Calculated properties

methyl-functionalized amorphous SiO2 (model of SiOCH) with 2.8 Si-CH3/nm² and 1.4 OH/nm², (1-ethyl-1,4-cyclohexadiene)(ethylbenzene)ruthenium adsorbed on a full inhibitor layer of butylphosphonic acid (bound by BuPO3H2 + OH* → PC4H10O3* + H2O; 0.7 per nm²), supercell area 1.45 nm², p_gas = 10 Pa / transition-state theory on HSE06-D3(BJ)//r2SCAN+rVV10 (remark: not checked against measurements; one patch of a glass that a learned potential made; the slab may have a lower form; with estimated vibrations) / log10 of the equilibrium fractional coverage by the intact molecule, ignoring reactions (250 °C): -6.1
bare tungsten(110), (cyclopentadienyl)tris(dimethylamido)hafnium adsorbed on a full inhibitor layer of hexanethiol (bound by HexSH → C6H13S* + ½ H2; 6.1 per nm²), less one molecule per cell,, supercell area 1.48 nm², p_gas = 10 Pa / transition-state theory on optB88-vdW//r2SCAN+rVV10 (remark: not checked against measurements; the reference layer relaxed to a lower form; with estimated vibrations) / log10 of the equilibrium fractional coverage by the intact molecule, ignoring reactions (250 °C): -6.1
amorphous Si3N4, surface groups: 4.3 NH2/nm² + 4.3 NH/nm², (ethylcyclopentadienyl)(pyrrolyl)ruthenium adsorbed on a full inhibitor layer of acetylacetone (enol) (bound by Hacac + NH2* → C5H7O2* + NH3; 3.4 per nm²), supercell area 1.16 nm², p_gas = 10 Pa / transition-state theory on r2SCAN+rVV10 (remark: not checked against measurements; one patch of a glass that a learned potential made; the slab has a lower form; with estimated vibrations) / log10 of the equilibrium fractional coverage by the intact molecule, ignoring reactions (250 °C): -7.8